clean CoSi2(111) (Si-Co-Si trilayer at the surface) after uptake of 8.2 I/nm², reaction 1/2 I2(g) → I(surface), surface area of 1.10 nm² per cell by RPBE//r2SCAN+rVV10 (remark: not checked against measurements) → ΔE_r averaged over coverage from 0 to this value -0.56 eV, avg. reaction energy, initial coverage 3.6 nm⁻², final coverage as stated -0.23 eV
adatom–rest-atom Si(111)(2×2) dosed from the pristine state to 7.8 adsorbed HF per nm², reaction HF(g) → HF(surface, split or whole), surface area of 1.53 nm² per cell by RPBE//r2SCAN+rVV10 (remark: r2SCAN+rVV10 missed its lab check on metals; a rebuilt layer, which a real surface needn't reach) → ΔE_r averaged over coverage from 0 to this value -1.81 eV, avg. reaction energy, initial coverage 5.9 nm⁻², final coverage as stated -0.44 eV